Relaxed structures from a DFT study of a Ga dangling bond (backed by three N) near the interface of Al2O3 on Al0.25Ga0.75N(0001)

They can include metastable forms and reference structures, such as a clean host or a free molecule. Learned potentials proposed many of the starting structures, and made any amorphous part.

A reaction's end (Al71FGa56H5N75O80), relaxed in HSE06:
288
Lattice="11.4785 0 0 -0.4415 11.47 0 -0.3357 -0.4538 23.5157" pbc="T T T"
N 3.494 0.889 0.026
N 5.576 3.18 0.053
N 2.53 4.003 0.126
N 10.948 4.797 0.119
N 7.841 5.497 0.074
N 0.803 10.095 0.07
N 0.358 1.686 0.206
N 8.723 2.399 0.156
N 4.709 6.292 0.213
N 6.918 8.593 0.192
N 6.534 0.164 0.324
N 1.732 7.084 0.284
N 10.039 7.845 0.325
N 3.944 9.327 0.261
N 9.116 10.922 0.334
Al 5.175 1.462 0.734
Ga 2.184 2.183 0.725
Ga 7.347 3.72 0.685
Ga 10.473 3.009 0.75
Ga 4.32 4.466 0.77
Ga 1.219 5.258 0.803
Ga 9.567 6.002 0.806
Ga 6.537 6.764 0.782
Ga 2.566 10.627 0.761
Ga 10.957 11.343 0.809
Al 8.282 0.72 0.881
Al 3.484 7.574 0.852
Ga 0.352 8.356 0.851
Ga 8.665 9.094 0.897
Al 5.662 9.837 0.862
N 5.166 1.399 2.679
N 2.15 2.176 2.702
N 10.511 2.977 2.706
N 7.392 3.733 2.69
N 4.309 4.498 2.731
N 6.515 6.806 2.739
N 3.393 7.568 2.739
N 2.547 10.675 2.724
N 8.236 0.689 2.762
N 1.235 5.31 2.757
N 9.606 6.021 2.762
N 0.388 8.315 2.793
N 8.718 9.097 2.817
N 5.654 9.898 2.751
N 10.944 11.377 2.753
Al 6.497 0.19 3.338
Al 3.438 0.938 3.336
Ga 0.362 1.706 3.347
Ga 8.73 2.484 3.348
Ga 5.632 3.201 3.315
Ga 2.543 3.984 3.342
Ga 3.863 9.374 3.347
Ga 10.944 4.756 3.372
Ga 7.826 5.511 3.35
Ga 4.746 6.29 3.351
Al 1.676 7.052 3.372
Ga 10.063 7.813 3.377
Ga 6.946 8.586 3.402
Ga 0.805 10.123 3.394
Ga 9.158 10.897 3.387
N 6.517 0.19 5.244
N 3.4 0.907 5.257
N 0.31 1.734 5.304
N 8.778 2.49 5.311
N 5.635 3.224 5.275
N 2.538 3.987 5.295
N 10.923 4.723 5.332
N 7.805 5.56 5.305
N 4.787 6.326 5.31
N 1.661 7.048 5.272
N 10.03 7.85 5.328
N 3.836 9.399 5.302
N 0.822 10.138 5.341
N 9.166 10.851 5.344
N 6.98 8.575 5.356
Ga 11.386 -0.067 5.948
Ga 8.282 0.695 5.917
Ga 5.169 1.442 5.897
Ga 2.092 2.204 5.939
Al 10.505 2.974 5.929
Ga 7.404 3.751 5.899
Ga 4.313 4.517 5.886
Ga 1.218 5.267 5.942
Ga 9.599 6.038 5.913
Al 6.523 6.818 5.904
Ga 3.424 7.593 5.912
Ga 0.341 8.338 5.929
Al 8.728 9.095 5.919
Ga 5.626 9.881 5.912
Al 2.546 10.643 5.924
N 10.507 2.93 7.835
N 7.423 3.728 7.846
N 4.264 4.51 7.828
N 6.523 6.826 7.794
N 8.744 9.109 7.816
N 2.562 10.62 7.83
N -0.062 -0.033 7.905
N 8.283 0.732 7.889
N 5.155 1.46 7.855
N 2.054 2.241 7.918
N 1.251 5.246 7.916
N 9.611 6.028 7.855
N 3.428 7.64 7.868
N 0.341 8.331 7.878
N 5.58 9.896 7.871
Al 8.752 2.504 8.414
Ga 5.623 3.254 8.435
Ga 4.749 6.311 8.411
Ga 6.957 8.63 8.43
Ga 6.495 0.214 8.488
Ga 3.387 0.938 8.51
Al 0.323 1.708 8.534
Al 2.565 3.985 8.472
Ga 10.909 4.741 8.494
Ga 7.833 5.542 8.458
Ga 1.673 7.072 8.501
Ga 10.053 7.807 8.497
Al 3.85 9.39 8.467
Ga 0.796 10.111 8.527
Ga 9.199 10.89 8.468
N 8.788 2.559 10.282
N 4.755 6.292 10.333
N 5.598 3.283 10.37
N 2.642 3.995 10.379
N 7.798 5.567 10.403
N 10.051 7.784 10.444
N 6.926 8.718 10.371
N 3.858 9.427 10.38
N 9.203 10.89 10.419
N 6.482 0.233 10.493
N 3.363 0.902 10.481
N 0.293 1.698 10.482
N 10.883 4.737 10.458
N 1.687 7.058 10.474
N 0.825 10.066 10.486
Ga 8.324 0.772 10.853
Ga 7.395 3.753 10.937
Ga 1.235 5.226 10.889
Al 5.586 9.925 10.94
Ga 5.111 1.538 11.038
Al 10.471 2.975 11.049
Al 4.371 4.569 10.98
Ga 6.488 6.879 10.955
Ga 3.484 7.6 10.981
Ga 8.738 9.118 10.997
Ga 2.072 2.248 11.065
Ga 0.327 8.279 11.144
Al 2.526 10.607 11.091
Ga -0.084 -0.157 11.187
Ga 9.532 6.029 11.157
O 8.781 1.133 12.596
O 4.71 4.744 12.742
O 1.21 5.041 12.719
O 6.555 7.382 12.715
O 10.479 3.091 12.846
O 7.321 3.409 12.751
O 3.858 7.471 12.791
O 9.018 8.971 12.826
O 5.322 9.986 12.768
O 4.735 1.991 12.861
O 2.519 10.694 12.867
O 1.879 2.458 12.979
O 8.986 6.135 12.975
O 0.208 7.887 13.038
O -0.294 10.72 12.984
H 8.506 0.401 13.177
H 6.124 10.432 13.246
Al 5.704 3.364 13.624
Al 8.126 7.636 13.556
Al 8.808 2.705 13.69
Al 0.528 3.618 13.674
Al 3.951 5.99 13.804
Al 0.829 6.401 13.787
Al 5.263 8.225 13.764
Al 3.309 2.158 13.984
Al 10.527 9.178 13.96
Al 3.899 10.822 14.009
F 7.073 11.026 13.997
Al 1.046 11.147 14.176
O -0.357 5.353 14.583
Al 9.316 5.67 14.749
O 2.387 6.188 14.671
O 4.106 3.539 14.837
O 6.914 8.503 14.769
O 5.42 0.409 14.94
O 3.037 0.594 14.868
O 9.001 3.936 14.95
O 5.068 6.736 14.926
O 4.204 9.303 14.881
O 8.795 1.406 15.004
O 9.582 7.591 14.964
O 0.419 0.798 15.114
O 6.642 2.834 15.068
O 0.721 9.635 15.123
O 9.471 10.173 15.164
Al 7.079 0.92 15.409
O 0.859 3.348 15.41
Al 10.185 0.408 15.452
O 7.509 5.807 15.499
Al 7.96 9.521 15.823
Al 6.51 7.178 16.025
Al 7.523 4.054 16.111
Al -0.124 4.731 16.322
Al 2.346 6.339 16.441
Al 4.617 0.766 16.502
O 7.257 10.926 16.537
Al 0.584 1.923 16.603
Al 4.36 3.854 16.572
Al 4.026 9.017 16.591
O 2.504 8.094 16.747
O 9.742 5.669 16.785
Al 0.977 9.104 16.774
O 0.732 6.122 16.891
Al 9.636 7.453 16.893
O 10.448 1.131 17.011
O 7.972 8.124 16.957
O 6.219 1.331 17.085
O 3.825 2.252 17.134
O 5.94 4.395 17.207
O 5.3 7.916 17.226
O 3.274 5.101 17.291
O 10.8 8.762 17.3
O 3.968 10.645 17.349
O -0.204 3.392 17.551
O 8.515 3.671 17.627
Al 7.2 0.289 18.003
O 1.57 1.338 18.046
Al 9.633 2.362 17.978
O 1.562 9.799 18.363
Al 9.078 5.219 18.526
O 8.5 1.127 18.724
Al 3.247 2.224 18.82
O 9.719 7.086 18.839
Al 5.895 4.524 19.018
Al 5.069 7.57 18.954
Al 10.289 9.209 18.971
Al 1.543 -0.096 19.128
O 5.915 10.709 19.149
O 2.107 3.597 19.223
Al 2.936 5.215 19.248
O 8.698 10.014 19.22
O -0.607 10.908 19.235
Al 0.282 3.373 19.348
O 4.66 5.904 19.3
O 3.743 8.72 19.278
Al 4.107 10.555 19.265
O 1.691 6.553 19.358
O 3.425 0.516 19.498
O 10.576 2.076 19.53
O 4.785 3.187 19.527
O 10.64 4.833 19.484
Al 1.939 8.354 19.525
Al 9.881 0.399 19.581
O 7.529 5.089 19.559
Al -0.193 6.56 19.675
Al 7.127 9.589 19.733
O 6.493 8.007 19.815
O 0.113 8.408 19.948
O 1.603 -0.353 21.038
O 6.707 1.996 21.236
O 0.552 3.549 21.229
O 3.051 5.038 21.179
O 3.986 10.515 21.217
O 9.302 0.52 21.308
O 2.039 8.578 21.347
O 3.404 2.204 21.436
Al 5.222 2.856 21.412
O 5.791 4.672 21.437
O 10.803 6.278 21.447
O 8.929 3.762 21.482
Al 7.585 5.034 21.502
O 7.252 9.655 21.504
Al 3.193 0.374 21.562
O 8.012 6.83 21.605
O 4.82 7.549 21.605
O 10.031 9.188 21.634
Al 0.472 9.514 21.632
Al 10.585 4.463 21.716
Al 8.33 2.029 21.769
Al 2.242 3.56 21.757
Al 6.622 7.983 21.761
Al 4.471 5.804 21.861
Al 3.66 8.906 21.91
Al 9.623 7.45 22.012
Al 8.755 10.387 22.029
H 0.013 1.209 22.703
H 6.224 -0.307 22.816
H 1.369 6.655 22.78
